Formula & Case & Functional & Remark & Substitutional-solute segregation energy to the Al3Sc fracture surface from bulk Al3Sc (negative for favorable segregation) [eV] \\
\hline
Mn substituting for Al at the coincidence interface of Al3Sc(111) with Ta-terminated WC-type TaN(0001) & one solute atom per 0.87 nm², matched at 1:4 surface cells, rotated by 0°, TaN strained by -1.6% and -1.6% & DFT-r2SCAN & not checked against measurements; an idealized interface, with no sites tried inside the TaN; the host has moments that may be an artifact; the conductor would break within itself first & 0.23 \\
Mn on the Al site at the coincidence interface between Al3Sc(111) and Ti-terminated TiN(111) & one solute atom per 0.87 nm², matched at 1:4 surface cells, rotated by 0°, TiN strained by -3.4% and -3.4% & DFT-r2SCAN & not checked against measurements; an idealized interface, with no sites tried inside the TiN; the conductor would break within itself first & 0.23 \\